Relaxed structures from a DFT study of a free-standing 5.08 nm thick (110) film of IrAl (Pm-3m); 24 atomic layers

They can include metastable forms, forms that only their symmetry keeps from distorting, and reference structures, such as a clean host or a free molecule. Many lattices were held, and may come from another functional.

A film (24 Al and 24 Ir atoms), relaxed in PBEsol:
48
Lattice="2.994 0 0 0 4.2341 0 0 0 63.7" pbc="T T F"
Al 1.497 0 7.364
Ir 0 2.117 7.614
Al 1.497 2.117 9.592
Ir 0 0 9.686
Al 1.497 0 11.725
Ir 0 2.117 11.771
Al 1.497 2.117 13.847
Ir 0 0 13.876
Al 1.497 0 15.967
Ir 0 2.117 15.982
Ir 0 0 18.091
Al 1.497 2.117 18.085
Al 1.497 0 20.203
Ir 0 2.117 20.205
Ir 0 0 22.322
Al 1.497 2.117 22.321
Al 1.497 0 24.439
Ir 0 2.117 24.44
Ir 0 0 26.557
Al 1.497 2.117 26.556
Al 1.497 0 28.674
Ir 0 2.117 28.674
Ir 0 0 30.791
Al 1.497 2.117 30.791
Al 1.497 0 32.909
Ir 0 2.117 32.909
Ir 0 0 35.026
Al 1.497 2.117 35.026
Al 1.497 0 37.144
Ir 0 2.117 37.143
Ir 0 0 39.26
Al 1.497 2.117 39.261
Al 1.497 0 41.379
Ir 0 2.117 41.378
Ir 0 0 43.495
Al 1.497 2.117 43.497
Al 1.497 0 45.615
Ir 0 2.117 45.609
Ir 0 0 47.718
Al 1.497 2.117 47.733
Ir 0 2.117 49.824
Al 1.497 0 49.853
Ir 0 0 51.929
Al 1.497 2.117 51.975
Ir 0 2.117 54.014
Al 1.497 0 54.108
Ir 0 0 56.086
Al 1.497 2.117 56.336

A film (24 Al and 24 Ir atoms), relaxed in r2SCAN:
48
Lattice="2.994 0 0 0 4.2341 0 0 0 63.7" pbc="T T F"
Al 1.497 0 7.377
Ir 0 2.117 7.603
Al 1.497 2.117 9.582
Ir 0 0 9.686
Al 1.497 0 11.725
Ir 0 2.117 11.769
Al 1.497 2.117 13.847
Ir 0 0 13.876
Al 1.497 0 15.969
Ir 0 2.117 15.983
Ir 0 0 18.093
Al 1.497 2.117 18.087
Al 1.497 0 20.205
Ir 0 2.117 20.207
Ir 0 0 22.322
Al 1.497 2.117 22.322
Al 1.497 0 24.439
Ir 0 2.117 24.439
Ir 0 0 26.557
Al 1.497 2.117 26.556
Al 1.497 0 28.674
Ir 0 2.117 28.674
Ir 0 0 30.792
Al 1.497 2.117 30.791
Al 1.497 0 32.909
Ir 0 2.117 32.908
Ir 0 0 35.026
Al 1.497 2.117 35.026
Al 1.497 0 37.144
Ir 0 2.117 37.143
Ir 0 0 39.261
Al 1.497 2.117 39.261
Al 1.497 0 41.378
Ir 0 2.117 41.378
Ir 0 0 43.493
Al 1.497 2.117 43.495
Al 1.497 0 45.613
Ir 0 2.117 45.607
Ir 0 0 47.717
Al 1.497 2.117 47.731
Ir 0 2.117 49.824
Al 1.497 0 49.853
Ir 0 0 51.931
Al 1.497 2.117 51.975
Ir 0 2.117 54.014
Al 1.497 0 54.118
Ir 0 0 56.097
Al 1.497 2.117 56.323
